Computed values

formula	space group	lab value	functional	calculated band gap [eV]
beta-tin Si	I41/amd, No. 141	Si (phase not stated): band gap = 1.12 eV (298 K, indirect, bulk)	DFT-LDA	0.0